Formula & Symmetry & Case & Functional & Remark & Highest power factor over relaxation time (300 K) [×10¹⁰ W/(m K² s)] & Highest power factor over relaxation time (600 K) [×10¹⁰ W/(m K² s)] & Highest power factor over relaxation time (900 K) [×10¹⁰ W/(m K² s)] \\
\hline
bismuth platinate pyrochlore & - & conduction electrons & r²SCAN + SOC & The undoped crystal's own electrons and holes change the coefficient by 10 μV/K or more up to 10¹⁸ per cm³ at 600 K and up to 10²⁰ at 900 K, and the second set's often at heavier doping and lower temperature too. Those values, of which some even have their sign reversed, hang on the gap, and on giving electrons and holes the same relaxation time. r2SCAN usually makes a gap too narrow. HSE06 gives these bands a gap of 1.83 eV & 26 & 32 & 34 \\
La2Ba2O5 & Pnma & p-type conduction & r²SCAN + SOC & - & 28 & 45 & 53 \\